Task: estimate the ωB97M-V/SMD//B3LYP-D4 result for TS1 of aqueous Si-Ge oxidation by H2SO5 in the SiGe cluster model Si(OH)3-GeH3 (3 further explicit waters, etchant at 1 mol/L, its parts already together, multistep oxidation; at this point: Si-O forms and 2 H transfers).
Answer: Si-Ge Wiberg bond order (bond to the leaving group) 0.91, IAO atomic charge at the Si centre 1.53 e, IAO partial charge of the leaving germanium atom 0.17 e and Wiberg bond order (WBO) of the forming silicon–oxygen bond 0.19